Calculated properties

PET-OMAD-S (machine-learned potential) run on Y-Zn-Ga compound YZnGa (P6₃mc, no. 186) (remark: without LO-TO splitting) finished: highest-frequency Γ mode without LO–TO splitting = 212 cm-1
DFT-PBEsol run on PbSi₄C (Imm2, no. 44), -1.2% axial strain in the [010] direction (remark: without LO-TO splitting) finished: highest-frequency Γ mode without LO–TO splitting = 641 cm-1
PET-OMAD-S (machine-learned potential) run on titanium tantalum vanadium carbide (Ti₄TaV₃C₄) (R3m, no. 160) (remark: without LO-TO splitting) finished: highest-frequency Γ mode without LO–TO splitting = 726 cm-1
DFT-HSE06 run on Zr-Cu-Sn compound ZrCuSn (P6₃mc, no. 186), (0001) in-plane biaxial strain of +1% (remark: without LO-TO splitting) finished: highest-frequency Γ mode without LO–TO splitting = 205 cm-1
PET-OMat-S (machine-learned potential) run on Sc2PN (P4/mmm) (remark: without LO-TO splitting) finished: highest-frequency Γ mode without LO–TO splitting = 420 cm-1
DFT-PBEsol run on MnFe2Si (Fm-3m), +2.4% shear strain between [110] and [001] (remark: without LO-TO splitting) finished: highest-frequency Γ mode without LO–TO splitting = 370 cm-1
DFT-PBEsol run on barium silver oxide (BaAgO₄) (P-1, no. 2) (remark: doubtful: it relaxed to a cell whose proportions differ from the given one's by over 8%; without LO-TO splitting) finished: highest-frequency Γ mode without LO–TO splitting = 1200 cm-1
DFT-PBEsol run on sodium aluminum gallium telluride (Na₂AlGaTe₄) (I-42m, no. 121) (remark: without LO-TO splitting) finished: highest-frequency Γ mode without LO–TO splitting = 310 cm-1
GFN1-xTB (tight binding) run on Si5C (P-6m2) (remark: without LO-TO splitting) finished: highest-frequency Γ mode without LO–TO splitting = 648 cm-1
DFT-PBEsol run on Ba-Pt-In compound BaPtIn₃ (I4mm, no. 107) (remark: without LO-TO splitting) finished: highest-frequency Γ mode without LO–TO splitting = 163 cm-1
DFT-r2SCAN run on GeSi5N8 (F-43m), +1.6% uniaxial strain along [111] (remark: without LO-TO splitting) finished: highest-frequency Γ mode without LO–TO splitting = 972 cm-1
DFT-PBEsol run on Co5Al4Ge (P4/mmm) (remark: without LO-TO splitting) finished: highest-frequency Γ mode without LO–TO splitting = 404 cm-1
PET-OMat-S (machine-learned potential) run on Hf2ZnN (R-3m), +2.4% biaxial strain in the (0001) plane, other dimensions held (remark: without LO-TO splitting) finished: highest-frequency Γ mode without LO–TO splitting = 487 cm-1
DFT-PBEsol run on lanthanum copper oxide (La₂CuO₂) (I4/mmm, no. 139) (remark: without LO-TO splitting) finished: highest-frequency Γ mode without LO–TO splitting = 429 cm-1
DFT-r2SCAN run on Sr₂Mg₂Ag₂Si₃Ge (C2, no. 5) (remark: without LO-TO splitting) finished: highest-frequency Γ mode without LO–TO splitting = 406 cm-1
DFT-PBEsol run on Zr-V-Mo-Ga compound Zr₂VMoGa₂ (P-4m2, no. 115) (remark: without LO-TO splitting) finished: highest-frequency Γ mode without LO–TO splitting = 270 cm-1